We ran HSE06 on ordered Cd₀.₂₅Hg₀.₇₅S in Pmm2, No. 25 and found that its computed band-gap energy is 0.80 eV.
When Mn₆N in P3̄1m, No. 162 is calculated with OFR2 (remark: doubtful: it includes the strain energy of another functional's geometry), the ΔHf is -0.10 eV/atom.
We ran rVV10 on Re2Ti2S3Te5 in P3m1 and found that its ΔHf is -0.36 eV/atom.
We ran r2SCAN on In₂Al₃AsBi₄ in R3m, No. 160 (in the unit cell of In₂Al₃AsSb₄) and found that its elastic stiffness constant C44 is 20.31 GPa, its Voigt-Reuss-Hill Poisson ratio ν_VRH is 0.331, its aggregate compressional wave velocity VP is 3.716 km s⁻¹, its speed of sound (shear waves, polycrystal) is 1.868 km s⁻¹ and its Debye temperature from elastic wave velocities is 200.0 K.
We ran rVV10 on C₇BrF₄N in Pna2₁, No. 33 (at 2 GPa) and found that its orientationally averaged effective hole mass (harmonic average) is 2.578 m_0.
We ran r2SCAN on Hg₃Pb₂S₄Se in Imm2, No. 44 and found that its orientationally averaged effective hole mass (harmonic average) is 0.560 m_0.
We ran PBEsol on CuY₃O₆ in P1̄, No. 2 and found that its effective mass of electrons is 2.14 m_0.
When post-perovskite Fe2O3 in Cmcm (-2.4% biaxial strain in the (001) plane, other dimensions held) is calculated with r2SCAN, the mean distance to the closest neighbouring atom is 1.985 angstrom, the minimum first-shell coordination distance d_min of Fe is 1.979 angstrom and the first-shell Fe bond distance (max.) is 2.563 angstrom.
We ran HSE06 on OsBe₄Ge in F4̄3m, No. 216 (in the unit cell of Be₄FeGe) and found that its computed band-gap energy is 0.00 eV.
We ran revM11 on Hg₂Cd₂MgSe₅ in I4̄m2, No. 119 (+0.8% biaxial strain parallel to (001)) (remark: doubtful: the k-mesh, or the interpolation on it, may be too coarse) and found that its computed lowest direct bandgap is 6.113 eV.
When Pb₄Cs₄I₃Cl₉ in Pm, No. 6 (+3% equibiaxial strain in (100), other strain components zero) is calculated with PBEsol, the orientationally averaged effective hole mass (harmonic average) is 1.847 m_0, the strain energy per atom is 5.480 meV atom⁻¹ and the average in-plane normal stress (+ tensile, − compressive) is 0.825 GPa.
We ran PET-OMat-S (machine-learned potential) on CrTa₂TiN₄ in R3m, No. 160 (remark: without LO-TO splitting) and found that its highest phonon wavenumber at q = 0 (without LO–TO splitting) is 569 cm^-1.
We ran r²SCAN+rVV10 on InBN₂ in P6̄m2, No. 187 and found that its density is 4.245 g cm⁻³, its mean distance to the closest neighbouring atom is 1.865 angstrom, its lattice parameter a is 3.229 angstrom and its average of the 3 shortest interatomic distances from the In site is 1.865 angstrom.
When GaAuS₂ in P4₂/m, No. 84 is calculated with PET-OMat-S (machine-learned potential), the min. optical phonon freq. at Γ (imag. as negative) is 47.72 cm^-1.
When PtNiNb₂ in P2/m, No. 10 is calculated with LDA, the electronic density of states near the Fermi level (within about 0.2 eV) is 0.977 states/eV per atom.
When ordered TiS₀.₈Se₁.₂ in C2/m, No. 12 (C2/m configuration, 23% heteroatomic pairs) is calculated with r²SCAN+D3(BJ), the volume is 20.7 Å3/atom.